First-principles data

* RhAl(110)/wz-AlN(0001)/RhAl(110) stack in short circuit, 8-cation-layer film, RhAl electrodes (CsCl structure) strained to the film's lattice, monodomain, sharp interfaces: r2SCAN+rVV10 (remark: this method missed its lab check; the electrode is strained by up to 6.4%; sensitive to the k-mesh; includes any change in the interface's bonding) change in the electron barrier on polarization switching (pointing away from the electrode minus toward it) 0.15 eV, change in the electron barrier on polarization switching (pointing away from the electrode minus toward it, scaled to a thick film) 0.15 eV, effective screening length 0.005 Å
* borosilicate glass (4 B : 15 Si) with a single Ga interstitial, net charge +1, mean of the cells: r²SCAN (remark: the glass is a bond-switching model) Bader charge of Ga (at the transition state of migration) 0.86 e, net spin moment (at the transition state of migration) 0 μB, distance from Ga to its nearest atom (at the transition state of migration) 2.31 Å, strain energy of the glass (at the transition state of migration) 0.48 eV
* gaseous V(SH)3, name: tris(sulfanyl)vanadium: ωB97M-V without VV10//ωB97X-D3(BJ) dipole moment 1.38 D
* appearance of H⁺ from gaseous SnH(CF3) under electron impact (co-products: Sn(CF3) + 2 e⁻): B2GP-PLYP-D3(BJ)//ωB97X-D3(BJ) (remark: not checked against measurements) thermochemical threshold energy at 0 K 16.08 eV